Relaxed structures from a DFT study of Si on Hf's site near the interface of orthorhombic Hf0.5Zr0.5O2(100) on amorphous SiO2

They can include metastable forms and reference structures, such as a clean host or a free molecule. Learned potentials proposed many of the starting structures, and made any amorphous part.

A periodic cell (Hf49O348Si75Zr50, charge -2), relaxed in HSE06:
522
Lattice="11.3553 11.343 0 -11.2586 11.343 0 0 0 25.8547" pbc="T T T"
O -1.618 7.979 0.02
O -0.086 10.243 0.023
O -1.566 19.323 0.023
O 2.878 6.004 0.127
O -4.505 12.4 0.139
O -0.057 21.581 0.074
O -6.346 7.642 0.239
O 4.936 7.665 0.242
O -4.037 8.843 0.247
O 6.792 12.407 0.195
O 2.935 17.349 0.153
O 0.355 6.785 0.309
O 7.265 8.857 0.275
O -1.929 13.224 0.267
O 9.361 13.228 0.297
O -6.337 15.499 0.348
O 0.406 18.133 0.307
O -8.859 10.924 0.397
O 2.462 10.939 0.376
O 4.945 15.477 0.412
Zr -2.138 15.461 0.936
Zr -2.188 4.124 0.967
Hf 1.103 4.992 1.002
Zr -8.865 13.163 0.991
Zr 2.463 13.175 0.959
Hf 1.149 16.328 0.969
Hf -7.742 9.309 1.095
Hf 3.554 9.318 1.106
Zr -0.009 8.592 1.195
Zr 0.036 19.922 1.23
Zr 4.639 5.836 1.284
Zr -4.469 10.693 1.277
Zr 6.836 10.694 1.312
Hf -5.353 14.132 1.314
Zr 4.692 17.182 1.311
Hf -3.086 7.393 1.404
Hf -0.785 11.933 1.417
Hf 5.953 14.127 1.379
Hf -3.034 18.736 1.403
Hf 10.5 11.937 1.461
O -2.51 10.74 1.725
O 8.789 10.749 1.763
O -7.019 12.976 1.784
O 4.287 12.951 1.789
O -0.341 15.056 1.826
O -4.675 17.554 1.838
O -0.398 3.71 1.856
O -4.719 6.197 1.872
O 1.856 8.451 1.892
O 1.911 19.805 1.893
O -5.987 10.085 2.407
O 5.32 10.077 2.422
O 0.989 12.421 2.439
O -3.583 14.664 2.366
O 2.06 14.741 2.444
O 7.731 14.662 2.44
O 0.92 1.077 2.475
O 2 3.383 2.458
O -2.427 5.607 2.585
O 3.15 5.571 2.602
O -1.4 7.923 2.554
O -2.38 16.949 2.575
O 3.231 16.921 2.648
O -1.362 19.265 2.571
O -7.158 7.908 2.665
O 4.149 7.904 2.67
O -0.276 10.225 2.671
O -4.781 12.357 2.691
O -0.24 21.566 2.713
O 6.51 12.362 2.767
O 0.688 6.142 2.921
O -3.824 8.687 2.949
O -5.988 15.419 2.935
O 0.744 17.504 2.915
O 7.49 8.691 2.958
O -8.29 10.746 3.032
O 3.02 10.721 2.999
O 5.332 15.394 2.999
O -1.522 1.628 3.114
O -1.458 12.973 3.058
Zr 0.243 2.838 3.64
Zr 2.421 7.318 3.622
Zr 4.635 11.84 3.636
Zr -6.646 11.861 3.618
Zr 0.302 14.185 3.608
Zr -4.211 16.46 3.627
Zr 2.465 18.668 3.634
Zr -4.253 5.111 3.661
Zr -2.035 9.682 3.717
Zr 9.266 9.681 3.752
Hf 3.413 4.077 3.994
Hf -1.012 6.294 4.021
Hf -5.66 8.585 3.971
Hf 5.658 8.582 3.972
Hf -10.047 10.87 4.005
Hf 1.261 10.871 3.973
Hf -3.304 13.147 3.966
Hf 7.993 13.15 4.043
Hf 3.469 15.418 4.024
Hf -0.96 17.635 4.021
O 5.839 6.535 4.442
O -0.97 4.239 4.522
O -5.478 6.53 4.468
O 1.268 8.792 4.489
O -3.205 11.095 4.496
O 8.114 11.101 4.537
O -7.743 13.338 4.459
O 3.568 13.334 4.457
O -0.902 15.586 4.483
O 1.303 20.135 4.507
O 0.507 1.275 5.044
O -1.739 8.085 5.041
O -6.25 10.338 5.03
O 5.078 10.335 5.03
O 0.57 12.614 5.001
O -3.963 14.881 4.95
O 2.754 5.809 5.09
O 7.34 14.895 5.061
O 2.798 17.152 5.111
O -1.685 19.426 5.064
O 1.679 3.547 5.218
O -2.834 5.813 5.215
O -0.574 10.359 5.239
O -5.089 12.62 5.239
O 1.731 14.884 5.229
O -2.78 17.154 5.218
O -7.361 8.071 5.261
O 3.957 8.071 5.262
O -0.538 21.707 5.3
O 6.255 12.621 5.363
O -4.341 8.816 5.647
O -6.564 15.62 5.642
O 0.204 6.533 5.686
O 6.99 8.824 5.655
O -8.833 11.089 5.717
O 2.51 11.092 5.676
O -2.064 13.355 5.668
O 4.734 15.599 5.706
O 0.242 17.875 5.694
O 9.227 13.363 5.759
Zr -2.2 4.072 6.31
Zr 4.574 6.338 6.276
Zr 0.092 8.615 6.258
Zr -4.459 10.898 6.259
Zr 6.872 10.871 6.308
Zr -8.948 13.149 6.298
Zr 2.353 13.136 6.291
Zr -2.163 15.399 6.27
Zr 4.605 17.677 6.288
Zr 0.113 19.959 6.302
Hf -3.199 7.42 6.582
Hf -7.671 9.679 6.626
Hf 3.665 9.679 6.616
Hf -0.884 11.97 6.577
Hf 10.415 11.968 6.642
Hf -5.429 14.202 6.583
Hf -3.131 18.761 6.61
Hf 1.369 5.131 6.662
Hf 5.898 14.214 6.675
Hf 1.389 16.473 6.666
O -4.891 6.233 7.099
O 1.931 8.583 7.116
O -2.622 10.823 7.134
O -0.333 15.34 7.141
O -4.841 17.613 7.067
O 1.962 19.902 7.128
O -0.372 4.005 7.169
O 8.684 10.85 7.202
O -7.129 13.062 7.172
O 4.174 13.101 7.195
O -3.668 14.748 7.514
O 0.836 1.135 7.616
O -1.406 7.934 7.607
O 0.896 12.431 7.557
O 3.145 5.686 7.672
O -5.892 10.21 7.661
O 5.415 10.248 7.651
O 7.671 14.774 7.718
O 3.176 16.993 7.677
O -1.369 19.3 7.656
O -2.544 5.685 7.833
O -0.261 10.2 7.791
O -4.733 12.468 7.825
O 1.97 3.408 7.908
O -7.061 7.96 7.851
O 4.291 7.995 7.862
O 1.995 14.74 7.946
O -2.52 17.036 7.878
O -0.221 21.571 7.865
O 6.564 12.514 8.008
O 0.752 6.294 8.307
O -3.784 8.555 8.287
O 7.526 8.604 8.301
O -1.475 13.11 8.294
O -6.027 15.329 8.302
O 0.778 17.65 8.317
O -1.525 1.781 8.42
O -8.247 10.797 8.364
O 3.088 10.819 8.36
O 5.289 15.311 8.411
Zr -2.047 9.705 8.832
Zr -4.367 5.205 8.901
Zr 2.526 7.449 8.883
Zr 9.225 9.717 8.921
Zr -4.363 16.537 8.874
Zr 2.509 18.772 8.885
Zr 0.206 2.885 8.956
Zr -6.471 11.957 8.97
Zr 4.797 11.972 8.979
Zr 0.161 14.251 8.968
Hf 1.23 10.824 9.13
Hf -1.083 6.408 9.156
Hf -5.63 8.669 9.246
Hf -10.071 10.864 9.18
Hf -3.329 13.217 9.229
Hf -1.074 17.706 9.249
Hf 5.723 8.71 9.305
Hf 3.454 15.362 9.337
Hf 3.475 4.058 9.38
Hf 7.991 13.261 9.37
O 1.23 8.77 9.648
O -5.602 6.6 9.663
O 5.785 6.668 9.7
O 1.294 20.167 9.681
O -0.974 4.365 9.817
O -0.832 15.753 9.822
O -2.872 11.222 9.937
O -7.713 13.319 9.924
O 8.335 11.293 9.985
O 3.601 13.31 9.986
O -3.754 15.009 9.987
O 0.633 1.25 10.146
O 0.679 12.555 10.072
O 2.647 5.894 10.249
O -1.7 8.152 10.2
O 2.766 17.143 10.226
O -6.257 10.352 10.288
O -0.543 10.358 10.336
O 5.206 10.476 10.258
O -1.672 19.485 10.273
O -2.891 5.966 10.383
O -4.999 12.536 10.371
O 7.365 15.051 10.414
O -0.519 21.728 10.404
O -7.444 8.151 10.509
O 3.903 8.209 10.532
O 1.64 3.566 10.646
O 1.682 14.86 10.639
O -2.838 17.264 10.558
O 6.269 12.799 10.672
O -4.239 8.957 10.85
O 7.104 8.986 10.927
O -1.978 13.544 10.94
O -6.628 15.823 10.904
O -0.023 6.567 11.004
O 4.716 15.664 11.029
O 0.158 17.981 10.984
O -2.105 2.243 11.142
O 2.305 10.875 11.096
O -8.933 10.968 11.143
Zr 4.484 6.364 11.438
Zr 0.121 8.676 11.429
Zr 4.486 17.747 11.413
Zr -2.24 4.288 11.481
Zr -4.494 10.918 11.499
Zr 2.205 12.902 11.497
Zr -8.972 12.983 11.522
Zr 0.183 20.022 11.462
Hf -1.282 11.782 11.591
Zr -2.568 15.44 11.608
Zr 6.768 10.965 11.724
Hf 10.089 11.799 11.692
Hf 1.252 5.322 11.841
Hf -3.047 7.556 11.786
Hf 1.22 16.581 11.824
Hf -3.054 18.871 11.89
O -4.934 6.434 12.129
Hf 5.945 14.416 12.114
O 6.339 6.536 12.252
O 1.79 8.283 12.305
Hf 3.36 9.494 12.318
Hf -7.852 9.597 12.279
O 1.919 19.787 12.291
O -4.165 14.545 12.441
O -0.417 4.021 12.504
O -0.496 15.374 12.486
O 8.462 11.271 12.613
O -2.911 11.353 12.571
O 0.297 12.865 12.579
O 0.343 1.512 12.653
O 3.016 17.245 12.784
O 2.998 5.904 12.863
O -1.429 8.21 12.87
O -0.41 10.369 12.914
O -2.527 5.841 12.973
O 3.495 12.459 12.977
O -7.696 12.641 13.033
O -1.346 19.409 12.954
O -0.39 21.64 12.964
O -6.649 7.9 13.115
O 5.125 10.488 13.076
O -5.906 10.896 13.061
O 4.561 7.914 13.209
O 6.117 12.684 13.186
O 7.472 15.216 13.235
O -2.839 16.865 13.232
O 1.918 3.4 13.326
O 1.878 14.7 13.262
Si 0.321 2.924 13.414
O -4.002 8.381 13.438
Si 0.262 14.267 13.361
Si -5.183 7.339 13.511
O 7.269 8.486 13.484
Si 6.057 7.465 13.616
O 4.546 14.854 13.561
O 0.758 5.974 13.735
Si -5.162 14.361 13.679
O 0.819 17.286 13.726
Si 4.801 11.933 13.781
O -6.674 15.093 13.775
Si -6.322 12.277 13.857
Si -1.022 9.33 13.998
Si -3.514 5.223 14.123
Si -0.921 20.551 14.055
O -8.476 9.957 14.154
O 2.649 9.972 14.159
Si 2.218 6.261 14.313
Si 2.295 17.549 14.272
Si 3.166 14.925 14.351
Si 3.137 3.683 14.476
O -4.809 6.144 14.585
Si -3.654 16.664 14.636
O 6.373 6.414 14.82
O 0.25 8.829 14.838
O -0.259 14.084 14.832
O -4.308 15.188 14.819
O 0.428 20.144 14.821
O -0.264 2.773 14.867
O -2.169 9.637 15.106
O 2.897 16.311 15.131
O 2.621 18.864 15.132
Si 2.007 20.371 15.131
O 2.774 5.047 15.238
O 2.473 7.571 15.197
Si 1.824 9.056 15.177
O 9.235 9.469 15.21
O 4.751 12.067 15.414
O -2.648 5.045 15.477
O -6.505 12.162 15.517
O 2.881 13.783 15.47
O -8.369 13.87 15.58
O -2.619 16.848 15.847
O 0.326 11.691 15.957
O -10.767 11.781 15.988
Si -0.212 1.864 16.193
Si -0.222 13.187 16.161
O -1.844 7.408 16.446
Si 4.107 13.236 16.358
Si -7.159 13.302 16.486
O 5.089 14.531 16.541
Si -2.155 8.995 16.605
O 9.597 12.961 16.601
O -1.772 13.054 16.582
Si -1.937 5.824 16.715
O -9.436 9.651 16.652
O 1.725 9.664 16.705
O -6.203 14.607 16.734
Si -1.919 20.398 16.781
O -1.428 18.873 16.955
O -0.534 5.09 17.057
Si 0.458 10.572 17.141
Si -1.716 17.299 17.073
Si 0.734 21.977 17.14
O -0.383 16.395 17.19
O 0.544 2.733 17.321
O 0.62 14.013 17.266
O 7.535 14.423 17.305
O -3.573 9.186 17.424
O -0.93 9.737 17.38
O -0.728 21.304 17.403
O 7.889 9.24 17.54
O -3.728 14.443 17.554
Si 6.079 14.927 17.75
Si 8.757 13.545 17.846
O 3.673 12.806 17.87
Si -2.492 13.523 17.938
Si -5.18 14.992 17.921
O -7.605 12.837 17.978
Si -0.247 3.891 18.12
O -2.711 5.608 18.1
Si -0.097 15.137 18.177
O 6.123 16.496 18.169
O -5.033 16.566 18.306
O -10.27 11.392 18.533
O 0.674 11.441 18.5
O -2.431 16.962 18.473
O -1.59 3.157 18.689
O -2.999 12.201 18.692
O 8.154 12.322 18.696
O -1.416 14.392 18.788
Si -4.271 8.936 18.892
Si -3.997 5.828 19.009
Si 7.16 8.977 18.988
O 5.609 14.079 19.041
O -5.882 9.075 19.186
O 5.538 9.09 19.236
O -5.703 14.158 19.204
Si -3.823 17.212 19.209
O -4.04 7.4 19.285
Si 4.279 13.214 19.334
O 0.636 4.381 19.35
O 7.406 7.455 19.417
Si -7.014 13.248 19.443
O 0.823 15.602 19.395
O 1.316 6.917 19.689
O 1.316 18.217 19.689
O -3.558 9.954 19.926
O 0.717 9.417 19.96
O 7.845 10.038 20.001
Si 0.313 10.959 20
O 10.15 11.32 20.027
Si -2.781 11.36 20.041
Si 8.573 11.476 20.001
O 0.61 20.721 20.003
Si 0.439 22.313 19.954
O 4.703 11.875 20.107
O -6.564 11.909 20.199
O -1.242 11.079 20.325
O -3.835 5.094 20.431
Si 1.153 5.468 20.388
O -8.246 8.699 20.415
O 3.357 14.037 20.399
Si 1.256 16.761 20.4
O 3.159 8.671 20.469
O -7.976 14.03 20.499
Si 1.566 19.57 20.547
Si 1.601 8.248 20.564
Si -6.644 8.786 20.611
O -3.784 16.477 20.633
Si 4.758 8.799 20.65
O 2.603 5.114 20.965
O 2.737 16.482 20.951
O 1.082 11.793 21.131
O -10.227 11.732 21.179
O -3.31 12.274 21.237
O 8.168 12.32 21.291
O 5.165 15.682 21.251
O -6.21 15.764 21.327
O -6.117 7.447 21.355
O 5.298 7.466 21.397
Si 3.539 3.945 21.517
Si 3.643 15.263 21.454
O 0.156 5.581 21.66
O -6.281 9.923 21.705
O 5.091 9.972 21.718
Si 4.751 11.537 21.693
Si 6.663 15.985 21.72
O 0.271 16.848 21.685
Si -6.577 11.494 21.765
Si -4.71 15.974 21.846
O 1.007 8.007 22.059
O 1.048 19.307 22.061
O 7.334 14.646 22.297
O -7.985 11.763 22.445
O 3.344 11.804 22.383
Si 7.34 13.047 22.433
O -4.102 14.581 22.357
O 5.845 12.446 22.455
Si -4.024 12.983 22.463
Si -9.561 11.977 22.612
Si 1.766 12.009 22.566
O -5.491 12.334 22.61
O -4.783 5.805 22.841
Si 0.429 6.684 22.824
Si 0.5 17.98 22.832
Si -5.834 7.041 22.901
Si 5.481 7.053 22.955
O 3.416 15.018 23.042
O -4.79 17.111 22.995
O 3.312 3.71 23.103
O 1.381 2.113 23.188
O 1.447 13.481 23.157
O 4.068 6.76 23.647
O -0.92 6.787 23.696
O -10.082 10.9 23.711
O 1.264 10.923 23.667
O 4.156 18.027 23.664
O -0.857 18.111 23.687
O 1.61 6.293 23.828
O -5.141 8.245 23.752
O 6.185 8.26 23.788
O -3.126 12.704 23.781
O 8.123 12.743 23.815
O 1.684 17.617 23.844
Si 2.553 14.197 24.148
Si 2.471 2.845 24.187
Si 2.813 6.988 24.676
Si 2.897 18.308 24.679
O -7.971 13.078 25.002
O 3.357 13.083 24.972
O 2.65 8.505 25.193
O 2.747 19.832 25.177
Si -1.111 6.441 25.288
Si -5.426 8.679 25.267
Si 5.878 8.7 25.293
Si -10.17 11.081 25.298
Si 1.163 11.089 25.258
Si -3.304 13.233 25.276
Si 7.977 13.248 25.317
Si -1.056 17.789 25.282
O 1.842 3.565 25.544
O 1.918 14.925 25.501
O -0.559 16.151 25.529
O -0.619 4.806 25.553
O -3.792 14.737 25.601
O -6.092 10.102 25.655
O 5.212 10.122 25.676
O 7.491 14.748 25.665
O 0.578 1.202 25.807
O -2.661 5.893 25.83
O 0.647 12.553 25.77
O -2.604 17.238 25.82
